DFT results

Crystal; Symmetry; Case; Theory; Remark; Formation energy [eV]
orthorhombic Au₃Mn₂; Fmmm, #69; neutral V_Mn defect, 30-atom cell, Mn-rich; r²SCAN; doubtful: it includes the strain energy of another functional's geometry; 0.99
orthorhombic ordered ZnSe₀.₅Te₀.₅; Pmm2, #25; neutral Te_Zn defect (next to 4 Te), 24-atom cell, from the pure elements; GGA-PBEsol; -; 2.82